hexagonal ZnWN2 (zinc tungsten nitride) (P63/mmc), (11-20) surface plane, 4.3 Å thick film by DFT-HSE06 → average nearest-neighbor distance 1.878 Å, film thickness (nucleus to nucleus) 3.283 Å, minimum nearest-neighbour distance 1.841 Å
tetragonal Ti-Ta-In compound TiTaIn2 (P4/mmm), (110) surface plane, 4.1 Å thick film by DFT-r2SCAN → average nearest-neighbor distance 2.891 Å, film thickness (nucleus to nucleus) 2.378 Å, minimum nearest-neighbour distance 2.720 Å
tetragonal Cr-Pd compound Cr3Pd2 (I4/mmm), (110) surface plane, 7.8 Å thick film by DFT-r2SCAN → average nearest-neighbor distance 2.353 Å, film thickness (nucleus to nucleus) 5.962 Å, minimum nearest-neighbour distance 2.200 Å
rhombohedral AgTlO2 (silver thallium oxide) (R-3m), (10-10) surface plane, 9.9 Å thick film by DFT-r2SCAN → average nearest-neighbor distance 2.076 Å, film thickness (nucleus to nucleus) 9.099 Å, minimum nearest-neighbour distance 1.933 Å
tetragonal Ir-Rh-Al compound Ir4RhAl5 (P4/mmm), (110) surface plane, 4.2 Å thick film by DFT-r2SCAN → average nearest-neighbor distance 2.557 Å, film thickness (nucleus to nucleus) 2.167 Å, minimum nearest-neighbour distance 2.537 Å
monoclinic Mg-Zr compound MgZr2 (C2/m), (10-11) surface plane, 13.7 Å thick film by DFT-r2SCAN → average nearest-neighbor distance 3.077 Å, film thickness (nucleus to nucleus) 11.84 Å, minimum nearest-neighbour distance 2.994 Å
tetragonal Mg-Hf-Ir compound MgHf2Ir3 (P4/mmm), (101) surface plane, 15.0 Å thick film by DFT-r2SCAN → average nearest-neighbor distance 2.685 Å, film thickness (nucleus to nucleus) 13.91 Å, minimum nearest-neighbour distance 2.539 Å
NbCo2Al3 (P4/mmm), (110) surface, 8.0 Å film by DFT-r2SCAN → average nearest-neighbor distance 2.460 Å, film thickness (nucleus to nucleus) 6.207 Å, minimum nearest-neighbour distance 2.362 Å